When a single S atom inserted into amorphous Ti37Al27C36 (average over simulation cells) is calculated with r²SCAN on a learned potential's geometries (remark: a learned potential made the glass), the mean hop length along the easiest endless path is 1.4 Å.